r2SCAN meta-GGA gives orthorhombic Pt3Zn (space group Cmmm, #65) a mean Bader charge (Pt) of -0.24 e and a mean Bader charge (Zn) of 0.73 e.